{"formula": "VCr", "sg": "Pm3̄m, No. 221", "xc": "DFT-r2SCAN", "G [GPa]": 68, "E [GPa]": 174}
{"formula": "CuTi2O2(PO4)2", "sg": "P21/c", "xc": "r²SCAN+U", "computed smallest direct band-gap energy Eg,dir [eV]": 2.50}
{"formula": "Mg₃Te₂Se", "sg": "Cmc2₁, No. 36", "case": "temperature: 300", "xc": "r²SCAN+rVV10", "lattice contribution to the thermal conductivity at 300 K, maximized over direction (Boltzmann equation, r2SCAN functional) [W/(m K)]": 8.76, "lattice contribution to the thermal conductivity at 300 K (directional average, single isotope per element, r2SCAN + BTE) [W/(m K)]": 7.98, "four-phonon contribution to the total scattering rate of heat-carrying phonons at 300 K (BTE, r2SCAN) [%]": 15.1, "r2SCAN BTE mean free path Λ50 at 50% thermal conductivity accumulation at 300 K [nm]": 103.8, "BTE-calculated LTC along the a axis at 300 K using r2SCAN [W/(m K)]": 6.96, "b-axis κl at T = 300 K obtained by solving the BTE with the r²SCAN functional [W/(m K)]": 7.32}
{"formula": "ZnIn₂SnSb₄", "sg": "I4̄2m, No. 121", "xc": "r²SCAN+rVV10", "formation energy from the elements [eV/atom]": -0.14}
{"formula": "Na₂ZnPtO₄", "sg": "P2/m, No. 10", "xc": "DFT-r2SCAN", "net magnetization [μ_B/atom]": 0.00}
{"formula": "stannite-type Cu₂ZnGeS₄", "xc": "DFT-r2SCAN", "computed Kane energy at the minimum direct band gap [eV]": 1.91}
{"formula": "Hg₄In₅Te", "sg": "C2/m, No. 12", "xc": "DFT-r2SCAN", "density ρ [g cm⁻³]": 8.99, "signed distance to the hull of all other phases (positive above) [meV atom⁻¹]": 36, "E_coh per atom [eV/atom]": 1.69, "density of states at the Fermi level [per eV per atom]": 0.38}
{"formula": "TmNi₆Si₄", "sg": "P6̄m2, No. 187", "xc": "DFT-r2SCAN", "G [GPa]": 80, "E [GPa]": 210}
{"formula": "Dy₁₂Ge₅S₂₈", "sg": "P1, No. 1", "xc": "DFT-HSE06", "remark": "4f levels left out", "computed bandgap [eV]": 2.01}
{"formula": "CsUNbO₆", "sg": "P2₁/c, No. 14", "xc": "DFT-r2SCAN", "lattice contribution to the thermal conductivity at 300 K, maximized over direction (Boltzmann equation, r2SCAN functional) [W/(m K)]": 1.04}
{"formula": "SrBi4Ti4O15", "sg": "Cmc21", "xc": "r²SCAN with independent particles and HSE06's gap, where absorption reaches 1 per μm", "remark": "by direct transitions alone, 0.21 eV above the indirect gap", "E(α = 1 μm⁻¹) [eV]": 4.35}
{"formula": "ScPt₂Si", "sg": "Pnma, No. 62", "xc": "anisotropic Eliashberg theory in r²SCAN", "Tc (anisotropic Eliashberg, r2SCAN) [K]": 0.0}